DFT results

At the PET-OMat-S (machine-learned potential) level, TiPtNi2Ge2 (P4mm) shows an enthalpy of formation of -0.46 eV/atom.